titanium nitride (Ti4N5) (space group I4/m), interstitial boron atom | DFT-r2SCAN (remark: with the framework broken) | E_b of one added B atom: 1.52 eV
zinc ruthenium oxide (ZnRuO4) (space group P2/c), interstitial boron atom | DFT-r2SCAN (remark: may include the filling of a band) | E_b of one added B atom: 5.30 eV
scandium germanide (Sc3Ge2) (space group P4/mbm), interstitial boron atom | DFT-r2SCAN (remark: with a doubt in its output) | E_b of one added B atom: -0.18 eV
Co9Si4B2 (space group I-42m), interstitial boron | DFT-r2SCAN (remark: with the framework broken) | E_b of one added B atom: -0.36 eV